compound, space group, system, method, remark, result, measured
ScCrO4, "I41/amd, tetragonal", "substitutional vanadium on the Cr site, 1 in 6", r2SCAN+rVV10, -, "near-Fermi-level density of states (DOS, window half-width ≈ 0.4 eV) 0.263 states/eV per atom; degree of spin polarisation around E_F 99.64 %; total spin moment m_s of the cell 5 μB; highest spin moment of any atom 0.868 μB", -
Si7C4Ge3, P1, -, HISS, -, "near-Fermi-level density of states (DOS, window half-width ≈ 0.4 eV) 0.051 states/eV per atom", -
Ti2WAl, "P4/mmm, tetragonal", -, PET-MAD-S 1.6 (machine-learned potential), -, frequency of the lowest Γ-point optical mode (negative values denote imaginary frequencies) 176.7 cm⁻¹, -
Mg2Y, I41/amd, "Ta substituting for Y, 1 in 8", optB86b-vdW, -, "near-Fermi-level density of states (DOS, window half-width ≈ 0.4 eV) 0.968 states/eV per atom", -
Ti3Pt2NiSi3, Imm2, "(100) surface, 8.1 Å film", r2SCAN, -, work function Φ 4.2 eV, -
Ti3RuZn2, P4/mmm, "(110) surface, 10.9 Å film", HSE06, -, "near-Fermi-level density of states (DOS, window half-width ≈ 0.2 eV) 0.636 states/eV per atom", -
MnAsSe, -, "(001) film, about 8 Å thick (on the ordered crystal's own axes), with P for the outermost As", PBEsol, -, nearest-neighbor distance averaged over all atoms 2.268 Å; z_max − z_min of the atomic positions 6.428 Å; distance from a substituted site to the nearest host atom in the film 2.129 Å, -
Ge2SbS3, "P-1, triclinic", "Se_Sb, 1 in 6", PET-MAD-S 1.6 (machine-learned potential), doubtful: it includes the strain energy of another functional's geometry, substitution energy 0.6 eV, -
Ca2Mg3Ir, "P63/mmc, hexagonal", "(10-10) facet, 15.3 Å film", r2SCAN, -, surface energy per unit area 0.7 J/m^2, -
ramsdellite TiO2, Pnma, "Se substituting for O (site 1 of 2), 1 in 16", r2SCAN, -, calculated largest energy gap near the Fermi level 1.697 eV; calculated occupied-unoccupied gap 1.697 eV, "undoped TiO2 (anatase, I41/amd): band gap = 3.2 eV (bulk)"
Au3VSe4, P-43m, -, r2SCAN, -, volume 27 Å3/atom, -
MgMoF6, P-31c, "In substituting for Mo, 1 in 6", optPBE-vdW, -, total spin moment m_s of the cell 9 μB; highest spin moment of any atom 1.574 μB, -
Pt3S2Se4, -, "Cl_Se (site 1 of 2) in a sheet, 1 in 12", PBEsol, doubtful, work function Φ 4.9 eV, -
ordered Ta0.5Nb0.5W, "P4/mmm, tetragonal", "Ti_Ta, 1 in 8", PET-OMAD-S (machine-learned potential), -, substitution energy 0.3 eV, -
Mg3Cd2ZnS6, P3m1, "Ga substituting for Zn, 1 in 4", MS-B86bl, doubtful: it includes the strain energy of another functional's geometry, substitution energy 1.2 eV, -
CsKNa2Te2, "P-3m1, trigonal", "(10-10) facet, 18.5 Å film", HSE12, doubtful: it includes the strain energy of another functional's geometry, surface energy per unit area 0.5 J/m^2, -
ZrPdSb, "Pnma, orthorhombic", "(0 0 1) facet, 15.8 Å film", HISS, -, work function Φ 3.7 eV, -
SrAgAl5Ga, "P4mm, tetragonal", -, rMS-RPBEl, -, "near-Fermi-level density of states (DOS, window half-width ≈ 0.4 eV) 0.268 states/eV per atom; ΔH_mix relative to SrAgAl6 (P4/mmm) and SrAgGa6 (P4/mmm) -31.30 meV atom⁻¹", -
In3SbTe6, P21/m, "Sn substituting for Sb, 1 in 4", r2SCAN+rVV10+SOC, doubtful: it includes the strain energy of another functional's geometry, substitution energy -0.3 eV, -
MnFeNi14, P4/mmm, "neutral Mn-on-Ni antisite (site 2 of 5), 32-atom cell, from the pure elements", PBEsol, -, defect formation enthalpy ΔH_f -0.4 eV, -
Mg3CdZn3O7, "Cm, monoclinic", "neutral V_Zn (site 2 of 3), 28-atom cell", LDA+U, -, total spin moment m_s of the cell 1.999 μB; highest spin moment of any atom 0.404 μB, -
RbNaCdO2, C2/c, -, MACE-MPA-0 (machine-learned potential), -, volume 19 Å3/atom, -
KCNSe, P21/c, "Rb substituting for K, 1 in 8", PBEsol, doubtful: the cell isn't fully relaxed, substitution energy 0.0 eV, -
Ta2Pt2AlIn, "P-4m2, tetragonal", -, HSE06, -, electron effective mass m* 0.26 m_0, -
Cu3Sn, "Pm-3m, cubic", -, MS-B86bl, -, "near-Fermi-level density of states (DOS, window half-width ≈ 0.2 eV) 0.273 states/eV per atom; average band velocity magnitude at E_F 11.07 10⁵ m/s", -
ordered CdSe0.8Te0.2, "I-4, tetragonal", "(1 0 0) facet, 14.6 Å film", PBEsol, -, ionization energy 5.5 eV, -
Na2LaYSe4, "P2/m, monoclinic", "As_Se (next to 1 La, 3 Na and 2 Y), 1 in 16", r2SCAN, -, lattice constant a 7.347 Å; b lattice parameter 4.258 Å; unit cell dimension c 7.372 Å; average distance from the dopant site to its 6 nearest neighbors 3.029 Å; relative change in volume per atom 0.220 %, -
LaYRhCu, -, "(110)-cut slab, about 10 Å thick, with Sc for the outermost La", HSE06, -, calculated energy band gap 0.0 eV, -
In3Se2S, "C2/m, monoclinic", "neutral S_Se (site 2 of 2), 36-atom cell", r2SCAN+rVV10, -, calculated largest energy gap near the Fermi level 1.482 eV; calculated occupied-unoccupied gap 1.482 eV, -
ordered Mg0.5Cd0.5Te, "Pmc21, orthorhombic", "Se_Te (site 1 of 2), 6.25% Se", GW (G0W0 from HSE06), -, calculated largest energy gap near the Fermi level 2.735 eV; calculated occupied-unoccupied gap 2.735 eV, -
CdAs2 (cadmium diarsenide), "Pna21, orthorhombic", "(1 1 0) facet, 9.9 Å film", HISS, -, ionization energy 5.1 eV, -
U2Co3Ge, "P63/mmc, hexagonal", -, r2SCAN, doubtful, volume 15 Å3/atom, -